DFT results

Formula  Method  Total magnetic moment per atom [Bohr magnetons per atom]
orthorhombic iron diselenide  r²SCAN+rVV10  0.00